Au2 C3 Ti2 W2 [P3̄m1, No. 164] / r2SCAN meta-GGA / total magnetic moment per atom 0.00 μB per atom
C1 Hf6 N5 [C2/m, No. 12] / r2SCAN meta-GGA / total magnetic moment per atom 0.00 μB per atom